## F_i in a-Ga-Zn-O (Ga:Zn = 2:1), -1 charge state, F as fluoride coordinated to Ga (1.92 Å) and Zn (2.10 Å)
r2SCAN results
remark: a learned potential made the glass
highest harmonic LVM wavenumber of the defect in a rigid host: 387 cm-1
QTAIM charge of that F atom: -0.79 e

## the gas-phase dissociation InH2(NiPr2) → InH(NiPr2) + H
ωB97M-V//ωB97X-D3(BJ) results
remark: not checked against measurements
BDE(0 K): 3.07 eV

## formation of [MoO2F2(OH)]⁻ and H2O from [MoO3F(H2O)]⁻ and HF in aqueous media
PBE0-D3(BJ)/SMD//B3LYP-D4 with no outer waters results
remark: not checked against measurements, and ωB97M-V/SMD's mean absolute error on binding constants is 8.1 log units
log10 equilibrium constant (25 °C): 5.1

## gas-phase dissociative ionization e⁻ + NEt3 → CH3CH2N(CH2CH2)CH2CH3 + H⁺ + 2 e⁻, parent molecule: triethylamine
ωB97M-V//ωB97X-D3(BJ) results
0 K thermochemical threshold energy: 17.72 eV

## Co4 cluster on Ir(111), no chemical reaction with the support
RPBE results
remark: the same calculation in r2SCAN+rVV10 missed its lab check
energy of the heaped or upright form less the flat-lying form: 0.62 eV

## surface reaction COOH(a) → CO(a) + OH(a) over Al-terminated TiAl(110) (γ phase)
r²SCAN+rVV10//rev-vdW-DF2 results
remark: not checked against measurements; the slab's lower magnetic state isn't used
ΔE of reaction with adsorbates at infinite separation: -1.45 eV

## pair of neutral Si and Sr atoms in vacuum, lowest-energy state found, μ > 0 for Sr(δ+) polarity
scalar-relativistic r²SCAN results
dipole moment at R = 1.1 Å: 4.34 D
dipole moment at R = 1.2 Å: 4.70 D
dipole moment at R = 1.3 Å: 5.19 D
dipole moment at R = 1.4 Å: 5.71 D
dipole moment at R = 1.5 Å: 6.19 D
dipole moment at R = 1.6 Å: 6.62 D

## H at the Σ7 (321)[-111] symmetric tilt grain boundary in fcc Rh, one solute atom per 0.81 nm²
r2SCAN results
remark: only its sign was checked against measurements; the host has moments that may be an artifact
effect of solute on work of separation, per solute atom, Rice-Wang (positive = cohesion-enhancing, negative = embrittling), ground-state solute site on either fracture surface: -0.65 eV
Δ(2γ_int), solute at its most stable site on either fracture surface: -0.13 J/m^2

## pair of neutral Ga and Ta atoms in vacuum, lowest electronic state found, relative to the separated-atom limit
scalar-relativistic CCSD(T) results
remark: not checked against measurements; lacks spin-orbit coupling, which matters here; less sure, as one determinant describes the pair poorly
interatomic potential at 1.8 Å: 4.024 eV

## gas-phase encounter complex of MoO2Br2 and Si(CH3)(OSiH3)3 leading to MoO2(CH3)Br and SiBr(OSiH3)3, singlet; second reactant: a molecular model of a methyl; surface modeled: a low-k organosilicate
ωB97X-D3(BJ) results
Si-Br bond distance (bond that forms during the reaction): 4.23 angstrom
Mayer bond order of the Si–Br bond formed in the reaction: 0.00

## amorphous SiO2 with a methylated surface, used as a model of SiOCH, having 2.8 Si-CH3 and 1.4 OH per square nanometer, reaction C4H12NSi* + H2O → C4H13NOSi + H* at a full inhibitor layer of bis(dimethylamino)dimethylsilane (bound by SiMe2(NMe2)2 + H* → SiC4H12N* + C2H7N; 0.7 per nm²), 1.45 nm² surface unit cell, gas-phase pressure of 10 Pa
transition-state theory on optB88-vdW//r²SCAN+rVV10 results
remark: r2SCAN+rVV10 missed its lab check on layers' densities and losses; one patch of a glass that a learned potential made; the slab may have a lower form
common logarithm of the net per-site reaction rate in s⁻¹ at 150 °C, competition from other reactions ignored: -15.5
common logarithm of the net per-site reaction rate in s⁻¹ at 250 °C, competition from other reactions ignored: -12.6
common logarithm of the net per-site reaction rate in s⁻¹ at 350 °C, competition from other reactions ignored: -10.6
common logarithm of the net per-site reaction rate in s⁻¹ at 450 °C, competition from other reactions ignored: -9.2

## aqueous Si–Si hydrolysis of the silicon model cluster SiH2(OH)–SiH3, direct pathway with no adduct intermediate, in pure water, 3 extra water molecules treated explicitly
B3LYP-D4/C-PCM results
remark: this method missed its lab check
Gibbs free energy rise ΔG (25 °C, between the two barrier-defining points of ωB97M-V): 113.3 kJ/mol

## amorphous In-Ga-Zn-O (In:Ga:Zn = 3:1:2), O atom (of a hydroxyl; neighbours Zn at 2.05 Å (which has 4 O), In at 2.39 Å (4 O), In at 2.64 Å (6 O); H at 0.977 Å; 0.98 Å from the defect) at interstitial H (charge -1; as a hydroxyl; nearest metals Zn at 2.3 Å, Zn at 2.5 Å, In at 2.6 Å, In at 2.6 Å and In at 2.9 Å)
HSE06 ΔSCF on r²SCAN geometries results
remark: a learned potential made the glass; it may ionize in a larger cell; metals trap two of the electrons, and in HSE06 such forms are almost never as stable as charge +1; without the cell's charged background, about 0.2 eV higher per unit of positive charge
ΔEB(O 1s) with respect to the pristine-film O average: 0.70 eV

## abstraction SiHF3(g) + H(g) → SiF3(g) + H2(g)
ωB97M-V//ωB97X-D3(BJ) results
remark: this method missed its lab check on activation energies
enthalpic barrier at 298 K from infinitely separated reactants along the doublet reaction path: 29.1 kJ/mol

## amorphous In-Ga-Zn-O (In:Ga:Zn = 1:4:1), O atom (neighbours Ga at 1.88 Å (which has 4 O), Ga at 2.05 Å (5 O), In at 2.16 Å (4 O), Ga at 2.33 Å (6 O); 3.24 Å from the defect) at an O vacancy (charge +1; the missing O was bonded to 1 In, 1 Ga and 1 Zn; nearest metals In at 2.0 Å, Ga at 2.1 Å, Zn at 2.2 Å, Ga at 3.3 Å and Ga at 3.7 Å)
LAK on r²SCAN geometries results
remark: a learned potential made the glass; this form is never the stable one in HSE06
s contribution to the local spin moment in the PAW sphere: 0.008 electrons
p spin population ρp inside the atom's PAW sphere: 0.063 electrons

## amorphous Ga-Zn oxide (Ga:Zn = 5:1), O atom (bonded to 2 Ga and 1 Zn at 1.79 to 1.93 Å), defect-free, quenched sample 1
r²SCAN with semicore states results
remark: such values missed their lab check; a learned potential made the glass
C_Q (e²qQ/h) of ¹⁷O: 4.52 MHz